First-principles data

DFT-LDA run on CsCl-type RbH (remark: without LO-TO splitting) finished: top optical phonon = 455 cm⁻¹
M06-HF run on Ba2AuAs (Fm-3m) finished: calculated band gap = 4.85 eV
BEEF-vdW run on LiCdPS₄ (No. 82) finished: volume = 24.2 Å³ per atom
SCAN run on L21 HfRu₂Sn finished: density of states within about 0.2 eV of the Fermi level = 0.084 states/eV per atom
PET-OMat-S (machine-learned potential) run on Na₂LaSbTe₄ (No. 10) finished: bulk modulus = 27 GPa
r2SCAN meta-GGA run on Ga2SeTe2 (Imm2), +1% biaxial strain in the (001) plane finished: longest distance from Te to its first shell of neighbours = 2.680 Å, strain normal to the (001) plane = -0.858 %
SOGGA11 run on RuPdAs (No. 129) finished: density of states within about 0.2 eV of the Fermi level = 1.088 states/eV per atom
MS-PBEl run on TaRhPt₂ (No. 123) finished: density of states within about 0.2 eV of the Fermi level = 0.268 states/eV per atom, mean Fermi velocity = 3.607 10⁵ m/s
DFT (PBEsol) run on K₂AuCuS₂ (No. 12) (remark: without LO-TO splitting) finished: top optical phonon = 407 cm⁻¹
DFT (PBEsol) run on SrCaPb₂TeSe₂S (No. 6) finished: bulk modulus = 48 GPa
r2SCAN meta-GGA run on PdPt₂Bi₂ (No. 166), +1% (0001) biaxial strain (remark: without LO-TO splitting) finished: top optical phonon = 161 cm⁻¹
r2SCAN+rVV10 run on litharge (PbO), -1.5% [001] uniaxial strain finished: lattice constant a = 4.000 Å, density = 9.430 g/cm³, mean distance to the nearest neighbour = 2.323 Å, shortest distance from O to its first shell of neighbours = 2.323 Å, longest distance from O to its first shell of neighbours = 2.323 Å, mean transverse strain = 0.209 % [observed: unstrained PbO (litharge, P4/nmm): density = 9.36 g/cm³; unstrained PbO (tetragonal, P4/nmm): a = 3.976, c = 5.025 Å]
HSE06 hybrid DFT run on Mg₃GeSe₄ (No. 121), same cell size and shape as Mg₃SnSe₄ finished: calculated smallest direct gap = 2.635 eV
MACE-MPA-0 (machine-learned potential) run on NbZn2 (P6/mmm) finished: energy of formation = -0.02 eV per atom
BEEF-vdW run on WSi₂C₃ (No. 44), +0.75% [001] uniaxial strain finished: density of states within about 0.2 eV of the Fermi level = 0.429 states/eV per atom, energy relative to the unstrained cell = 0.447 meV/atom, uniaxial stress, positive in tension = 1.755 GPa
DFT (PBEsol) run on NbWMo₂Si₈ (No. 123) finished: density of states within about 0.4 eV of the Fermi level = 0.201 states/eV per atom, shear modulus (Hill average) = 176.9 GPa, Young's modulus (Hill average) = 415.6 GPa, elastic constant C11 = 368.5 GPa, elastic constant C12 = 142.7 GPa, elastic constant C13 = 100.2 GPa
HSE06 hybrid DFT run on Na₂YScSe₂S₂ (No. 10) finished: longitudinal speed of sound in a polycrystal = 4.910 km/s, transverse speed of sound in a polycrystal = 2.910 km/s, elastic Debye temperature = 337.7 K
SG4 run on Zn₂Hg₂SeTe₃ (No. 156) (remark: without LO-TO splitting) finished: top optical phonon = 188 cm⁻¹
DFT (PBEsol) run on YSi₂Ge₂ (No. 164) finished: density of states within about 0.2 eV of the Fermi level = 0.552 states/eV per atom, Drude plasma energy (mean over directions) = 6.321 eV, Drude plasma energy (in the basal plane) = 6.902 eV, Drude plasma energy (along c) = 4.957 eV, resistivity times mean free path, ρλ (mean over directions) = 10.14 10⁻¹⁶ Ω m², resistivity times mean free path, ρλ (in the basal plane) = 8.683 10⁻¹⁶ Ω m²
r2SCAN+D3(BJ) run on Hf₂GeS₄Se₂ (No. 8), -1.5% [010] uniaxial strain finished: lattice constant a = 6.416 Å, lattice constant b = 10.66 Å, lattice constant c = 6.081 Å, density = 5.717 g/cm³, mean distance to the nearest neighbour = 2.403 Å, shortest distance from S to its first shell of neighbours = 2.271 Å
HISS run on La2TiNbGe2 (P-4m2), -1% biaxial strain in the (001) plane finished: calculated band gap = 0.00 eV
rVV10 run on GeSc2Se4 (R3m) finished: volume = 25.1 Å³ per atom
r2SCANh run on MgSc₂O₄ (No. 63) finished: calculated band gap = 4.33 eV
PET-OMAD-S (machine-learned potential) run on NiAs-type MgSe (remark: without LO-TO splitting) finished: top optical phonon = 360 cm⁻¹
HSE06 hybrid DFT run on Al₇P₂As₃Sb₂ (No. 160) finished: calculated smallest direct gap = 1.364 eV, hole mass (harmonic mean over directions) = 0.289 m_e
PET-OMAD-S (machine-learned potential) run on NbRuGe (No. 187) finished: lowest optical phonon at the zone centre (negative if imaginary) = 84.82 cm⁻¹
HSE06 hybrid DFT run on Hg7STe6 (R-3m) finished: calculated band gap = 0.00 eV
AM05 run on MgAg₂GeS₄ (No. 111) finished: volume = 22.3 Å³ per atom
SCAN run on WRh₇ (No. 225) finished: density of states within about 0.2 eV of the Fermi level = 0.818 states/eV per atom
HSE12s run on LaRuCoB₂ (No. 119) finished: calculated band gap = 0.00 eV
vdW-DF-C09 run on AgGa₂AsSe₂ (No. 119) finished: calculated band gap = 0.00 eV
SOGGA run on Rb4HClBr2 (P2/m) finished: volume = 35.7 Å³ per atom